According to r²SCAN, monoclinic Sc$_2$HfZrP$_4$ (P2/m, monoclinic) has a wavelength of the reflectance dip of 670 nm and a dip reflectivity R$_{dip}$ of 31 %.
According to r²SCAN, hexagonal LaY$_2$Si$_6$ (P6/mmm, hexagonal) has a V$_{zz}$ at the La nucleus of 2.70 ×10²¹ V/m², a La quadrupolar asymmetry parameter η$_Q$ of 0.00, an unsigned quadrupole coupling constant (QCC) of La of 13.4 MHz, a highest NQR transition frequency for La of 2.88 MHz, a V$_{zz}$ at the Y nucleus of -2.09 ×10²¹ V/m² and an Y quadrupolar asymmetry parameter η$_Q$ of 0.00.
At the r2SCAN+rVV10 level, orthorhombic Ba$_2$CaInTe$_5$ (Cmc2$_1$, orthorhombic) shows a shortest In–Te distance of 2.74 Å, a shortest Ca–Te distance of 3.09 Å and a shortest Ba–Te distance of 3.44 Å.
At the r²SCAN level, Mn2O2Se (I4/mmm) shows an intraband plasma frequency of 6.01 eV, an rms electron group velocity at E$_F$ of 9.07 ×10⁵ m/s, a ρλ of 13.4 ×10⁻¹⁶ Ω m², a lowest plasma frequency ω$_p$ of 0.34 eV, a maximum Drude plasma frequency of 7.35 eV and a product of resistivity and electron mean free path along the most favourable axis of 8.96 ×10⁻¹⁶ Ω m².
At the r²SCAN level, hexagonal SrCaPt$_2$ (P$\bar{6}$m2, hexagonal) shows a V$_{zz}$ at the Sr nucleus of 6.38 ×10²¹ V/m², a Sr quadrupolar asymmetry parameter η$_Q$ of 0.00, an unsigned quadrupole coupling constant (QCC) of Sr of 47.1 MHz, a highest NQR transition frequency for Sr of 7.85 MHz, a V$_{zz}$ at the Ca nucleus of 2.69 ×10²¹ V/m² and a Ca quadrupolar asymmetry parameter η$_Q$ of 0.00.
According to r²SCAN, orthorhombic Mg$_2$Rh$_3$Sn (Cmmm, orthorhombic) has an optical reflectivity R at 450 nm of 54 %, an optical reflectivity R at 550 nm of 53 %, an optical reflectivity R at 633 nm of 55 % and an optical reflectivity R at 650 nm of 55 %.
At the r²SCAN level, tetragonal Ni$_2$Pt$_2$SnSi (P4mm, tetragonal) shows a g(E$_F$) of 0.24 per eV per atom.
According to r2SCAN shifted to the HSE06 gap, tetragonal Hf$_2$Ni$_2$GaBi (I$\bar{4}$2d, tetragonal) has a refractive index perpendicular to the c axis at 589 nm of 4.52 and a refractive index for 589 nm light polarised parallel to the c-axis of 4.93.